| compound | experimental value | theory | remark | result |
|---|---|---|---|---|
| V3Sb(110) [Pm-3n]/CuGaTe2(110) [I-42d] | - | r2SCAN+rVV10 | - | minimum interfacial distance 2.46 angstrom; interface dipole potential step ΔV -0.67 eV |
| 4H-SiC with an a-TiZrO4 overlayer | - | dielectric-dependent PBE0 | a learned potential made the glass | calculated insulator bandgap Eg 5.036 eV |
| Ge(111) contacted by Pb | Pb on Ge: Schottky barrier for electrons = 0.38 eV (300 K, n-type, highest reported value) | r2SCAN with HSE06 band edges | - | electron barrier height 0.73 eV; hole barrier height -0.08 eV |
| Zn0.8125Mg0.1875Se0.5625Te0.4375/MgS0.3125Se0.6875 on InP(001) | - | HSE06 + spin-orbit coupling | - | conduction-band offset (second layer minus the first layer) 0.194 eV; valence-band offset (first layer minus the second layer) 1.389 eV; calculated band gap Eg of the first layer 2.070 eV; calculated band gap Eg of the second layer 3.653 eV |